DFT results

Q: What does HSE06 give for Ca on Ga's site next to Mn on Ga's site in wurtzite GaN (P63mc) (charge 0, spin 3/2, about Cs symmetry, nucleus: Ga with 4 N at 1.89 to 2.03 Å, 3.3 Å from the atom with the most spin, mean of 2 alike) (remark: the isotropic part lacks core polarization)?
A: The isotropic ⁶⁹Ga hyperfine coupling a is 24.3 MHz and the axial ⁶⁹Ga hyperfine coupling b (A∥ = a + 2b) is 1.40 MHz.

Task: estimate the r²SCAN on HSE06 geometries result for Si on Ga's site next to a vacancy of Ga in zinc-blende GaAs (F-43m) (charge 0, spin 1, about C1 symmetry, nucleus: Ga with 4 As at 2.45 to 2.52 Å, 5.95 Å from the atom with the most spin) (remark: the ground state is unsure; the isotropic part lacks core polarization; in a test radical the isotropic part was over 25% off the all-electron value).
Answer: isotropic ⁶⁹Ga hyperfine coupling a 32.6 MHz and axial ⁶⁹Ga hyperfine coupling b (A∥ = a + 2b) 3.54 MHz

Task: estimate the r²SCAN on HSE06 geometries result for Sn_Ga–Li_Ga in beta-Ga2O3 (C2/m) (charge +1, spin 1, on the Ga site with 4 O at a mean 1.84 Å and the Ga site with 6 O at a mean 2.00 Å, about Cs symmetry, nucleus: Ga with 4 O at 1.82 to 1.86 Å, 3.31 Å from the atom with the most spin, mean of 2 alike) (remark: the isotropic part lacks core polarization; in a test radical the isotropic part was over 25% off the all-electron value).
Answer: isotropic ⁶⁹Ga hyperfine coupling a -9.76 MHz and axial ⁶⁹Ga hyperfine coupling b (A∥ = a + 2b) 0.32 MHz

Q: What does PBEsol on HSE06 geometries give for a Zr_Ga center in GaP (charge -1, spin 1, about Td symmetry, nucleus: Ga with 4 P at 2.36 Å, 6.69 Å from the atom with the most spin, mean of 12 alike) (remark: a mean over unlike nuclei or directions; the isotropic part lacks core polarization)?
A: The isotropic ⁶⁹Ga hyperfine coupling a is 8.25 MHz and the axial ⁶⁹Ga hyperfine coupling b (A∥ = a + 2b) is 0.07 MHz.

Q: What does HSE06 give for Ga_Al–Ga_Al in α-Al2O3 (charge +1, spin 1/2, about C1 symmetry, nucleus: Ga with 6 O at 1.87 to 2.15 Å, part of the defect, 2.15 Å from the atom with the most spin) (remark: the isotropic part lacks core polarization)?
A: The isotropic ⁶⁹Ga hyperfine coupling a is -17.4 MHz and the axial ⁶⁹Ga hyperfine coupling b (A∥ = a + 2b) is 0.33 MHz.

Task: estimate the DD-PBE0 on HSE06 geometries result for Tc on Ga's site in InGaZnO4 (P2/m) (Ga and Zn ordered in rows, charge +1, spin 3/2, about Cs symmetry, nucleus: Ga with 5 O at 1.86 to 2.21 Å, 3.41 Å from the atom with the most spin, mean of 2 alike) (remark: the isotropic part lacks core polarization).
Answer: isotropic ⁶⁹Ga hyperfine coupling a 40.9 MHz and axial ⁶⁹Ga hyperfine coupling b (A∥ = a + 2b) 1.81 MHz

Q: What does HSE06 give for Ga on Si's site next to a vacancy of Si in zinc-blende SiGe (F-43m) (an ordered alloy, charge 0, spin 1/2, about C1 symmetry, nucleus: Ga with 4 Ge at 2.42 to 2.56 Å, part of the defect, 4.38 Å from the atom with the most spin) (remark: rough, as it's sensitive to the k-mesh; the isotropic part lacks core polarization)?
A: The isotropic ⁶⁹Ga hyperfine coupling a is -9.21 MHz and the axial ⁶⁹Ga hyperfine coupling b (A∥ = a + 2b) is 1.98 MHz.